Calculated properties

W2C (P-31m), Ru on W's site, rich limits set by the pure elements or spontaneous vacancies, ignoring other compounds; optB86b-vdW on r2SCAN geometries (remark: not checked against measurements); heat of solution of bulk ruthenium at the W-rich limit 0.63 eV; heat of solution of bulk ruthenium at the C-rich limit 0.55 eV